* reaction Ru(Me-amd)2(CO)2* → Ru(Me-amd)2(CO)* + CO* on Ru(10-15) precovered with 5.9 CH3 per nm², 1.69 nm² cell, Me-amd: N,N'-dimethylacetamidinate: optB88-vdW//rev-vdW-DF2 (remark: the same calculation in rev-vdW-DF2 missed its lab check on clean surfaces' barriers; the layer rearranges into a higher form than its reference, and a lower one may exist; the saddle has no imaginary mode on a rigid slab; the search may have missed a lower arrangement of the layer) forward barrier Ea,fwd, referenced to the adsorbed reactant 0.46 eV
* C2_ads → 2 C_ads on RuAl(110) (Al/Ru-term.): optB88-vdW//rev-vdW-DF2 (remark: the same calculation in rev-vdW-DF2 missed its lab check) forward barrier Ea,fwd, referenced to the adsorbed reactant 1.20 eV